{"formula": "scandium cobalt titanium silicide ScCoTiSi2", "sg": "C2/m", "xc": "MS-B86bl", "remark": "doubtful: it includes the strain energy of another functional's geometry", "E_form [eV/atom]": -0.7}
{"formula": "Cd4SSe2Te", "sg": "P4/mmm", "xc": "PET-MAD-S 1.6 (machine-learned potential)", "E_form [eV/atom]": -0.6}
{"formula": "Ca-Au-Bi compound CaAuBi", "sg": "P63/mmc", "xc": "r²SCAN+SOC", "E_form [eV/atom]": -0.7}
{"formula": "Ru-Rh-In compound RuRh2In3", "sg": "P4/mmm", "xc": "AM05", "remark": "doubtful: it includes the strain energy of another functional's geometry", "E_form [eV/atom]": -0.3}
{"formula": "mercury thallium aluminum chloride Hg2TlAlCl4", "sg": "Cm", "xc": "DFT-LDA", "remark": "doubtful: it includes the strain energy of another functional's geometry", "E_form [eV/atom]": -1.1}
{"formula": "InB3N4", "sg": "R3m", "xc": "RPA@r²SCAN", "E_form [eV/atom]": -0.3}
{"formula": "ordered Rb0.5Na0.5PbSb", "sg": "P3m1", "xc": "DFT-LDA", "remark": "doubtful: it includes the strain energy of another functional's geometry", "E_form [eV/atom]": -0.3}
{"formula": "NiIrPt4Al8", "sg": "P2/m", "xc": "PET-OMat-S (machine-learned potential)", "E_form [eV/atom]": -0.9}
{"formula": "CdGeO3 perovskite", "sg": "Pnma", "xc": "DFT (r2SCAN)", "E_form [eV/atom]": -1.6}
{"formula": "Bi2In2Sb2Se9", "sg": "C2/m", "xc": "r²SCAN+D3(BJ)", "E_form [eV/atom]": -0.5}
{"formula": "Hf-Mn-Ga compound Hf4MnGa", "sg": "P4/mcc", "xc": "DFT (r2SCAN)", "E_form [eV/atom]": -0.2}
{"formula": "Ti-Fe-Co compound Ti4FeCo3", "sg": "I4/mmm", "case": "I4/mmm site ordering, fraction of unlike pairs = 50%", "xc": "DFT (r2SCAN)", "remark": "doubtful: it includes the strain energy of another functional's geometry", "E_form [eV/atom]": -0.4}
{"formula": "Er-Au-Ag compound ErAuAg4", "sg": "F-43m", "xc": "DFT (r2SCAN)", "remark": "not the ground state", "E_form [eV/atom]": -0.2}
{"formula": "Ti2Rh4NiPd", "sg": "Cmmm", "xc": "DFT (PBEsol)", "E_form [eV/atom]": -0.6}
{"formula": "U-Rh-Mg compound U2RhMg8", "sg": "P4/mmm", "xc": "DFT (PBEsol)", "E_form [eV/atom]": 0.4}
{"formula": "Ba2CaWO6", "sg": "C2/m", "xc": "hybrid DFT (HSE06)", "E_form [eV/atom]": -2.9}
{"formula": "calcium bismuth oxide CaBi2O6", "sg": "P-31m", "xc": "WC", "E_form [eV/atom]": -1.3}
{"formula": "Ni-Ag-Cu-Sn compound Ni3Ag2CuSn2", "sg": "Pm", "xc": "DFT (r2SCAN)", "E_form [eV/atom]": 0.1}
{"formula": "LaPt2Pb2", "sg": "P4/nmm", "xc": "optB88-vdW", "remark": "doubtful: it includes the strain energy of another functional's geometry", "E_form [eV/atom]": -0.5}
{"formula": "ordered CsRu2As1.5P0.5", "sg": "Amm2", "xc": "WC", "remark": "doubtful: it includes the strain energy of another functional's geometry", "E_form [eV/atom]": -0.4}
{"formula": "Sr-Ni-Cu-Zn compound SrNiCuZn", "sg": "R3m", "xc": "DFT (r2SCAN)", "E_form [eV/atom]": -0.2}
{"formula": "Ta-Co-Ni compound TaCoNi2", "sg": "I4/mmm", "xc": "RPA@r²SCAN", "E_form [eV/atom]": -0.2}
{"formula": "Hf-Fe-Ni compound Hf2Fe3Ni4", "sg": "C2/m", "xc": "PET-OMat-S (machine-learned potential)", "E_form [eV/atom]": -0.4}
{"formula": "Co-Ni-Sn compound Co2NiSn", "sg": "P4/mmm", "xc": "DFT (PBEsol)", "E_form [eV/atom]": 0.0}
{"formula": "C11H20N2Te3", "sg": "P1", "xc": "rVV10", "E_form [eV/atom]": 0.0}
{"formula": "NaCuFeTeSe", "sg": "P3m1", "xc": "SOGGA", "remark": "doubtful: it includes the strain energy of another functional's geometry", "E_form [eV/atom]": -0.2}
{"formula": "SrLaAgSTe2", "sg": "Cmcm", "xc": "hybrid DFT (HSE06)", "remark": "doubtful: it includes the strain energy of another functional's geometry", "E_form [eV/atom]": -1.6}
{"formula": "tantalum tungsten molybdenum carbide TaW4MoC6", "sg": "P3m1", "xc": "DFT (r2SCAN)", "E_form [eV/atom]": 0.3}
{"formula": "La-Ru-Ag compound La4RuAg3", "sg": "Pmm2", "xc": "hybrid DFT (HSE06)", "E_form [eV/atom]": -0.3}
{"formula": "ordered W0.5Mo0.5Se0.25Te1.75", "sg": "P3m1", "xc": "hybrid DFT (HSE06)", "remark": "doubtful: it includes the strain energy of another functional's geometry", "E_form [eV/atom]": -0.3}
{"formula": "nickel aluminum boride Ni2AlB2", "sg": "Cmmm", "xc": "RPA@PBEsol", "remark": "doubtful: it includes the strain energy of another functional's geometry", "E_form [eV/atom]": -0.2}
{"formula": "HfScLiCuSn4", "sg": "Pmm2", "xc": "DFT (r2SCAN)", "E_form [eV/atom]": -0.3}